First-principles data

RbTlTi2O5 (#8) by r²SCAN, of the electrons alone, at long wavelengths → refractive index 2.050, birefringence 0.115
CuTaCl6 (#146) by r²SCAN, of the electrons alone, at long wavelengths → refractive index 2.258, birefringence 0.630
Na2CdSiS4 (#82) by r²SCAN, of the electrons alone, at long wavelengths → refractive index 1.995, birefringence 0.017
Hf(CN2)2 (#60) by r²SCAN, of the electrons alone, at long wavelengths → refractive index 2.026, birefringence 0.589
VO2F (#9) by r²SCAN, of the electrons alone → refractive index 2.211, birefringence 0.539
Th2N2S (#164) by r²SCAN, of the electrons alone, at long wavelengths → refractive index 2.657, birefringence 0.010
Na5CuPoO2 (#123) by r²SCAN, of the electrons alone, at long wavelengths → refractive index 1.980, birefringence 0.036
Ac2MgThO6 (#14) by r²SCAN, of the electrons alone, at long wavelengths → refractive index 2.027, birefringence 0.043
TlBrO3 (#160) by r²SCAN, of the electrons alone, at long wavelengths → refractive index 1.909, birefringence 0.170
zircon-type LuVO4 (#141) by r²SCAN, of the electrons alone, at long wavelengths → refractive index 2.035, birefringence 0.179
PbBeF4 (#62) by r²SCAN, of the electrons alone, at long wavelengths → refractive index 1.653, birefringence 0.033 [measured: PbBeF4 (phase not stated): refractive index = 1.62 (at 589 nm, greatest principal value)]
2H-LiNbSe2 (P63/mmc) by r²SCAN, of the electrons alone → refractive index 3.569, birefringence 1.221